When Yb2PI (R-3m) is calculated with r2SCAN, the formation energy is -1.6 eV/atom.

We ran HSE06 on HeFe2F6 (Fm-3m) and found that its formation energy is -2.4 eV/atom.

When K2WBr6 (I4/m) is calculated with r2SCAN+rVV10, the formation energy is -1.2 eV/atom. In the lab, K2WBr6 (phase not stated) shows a formation enthalpy of -1085 kJ/mol (single crystal, 298 K).

When Gd3Mg5Tl4 (P2/m) is calculated with LDA, the formation energy is -0.3 eV/atom.

When NaTmF4 (P4/nbm) is calculated with r2SCAN, the formation energy is -4.0 eV/atom.

We ran r2SCAN on Li5PSe (R3m) and found that its formation energy is -1.0 eV/atom.

We ran r2SCAN on AgRhSe2 (R-3m) and found that its formation energy is -0.3 eV/atom.

When Lu2Se3 (P2_1/m) is calculated with PBEsol, the formation energy is -1.8 eV/atom.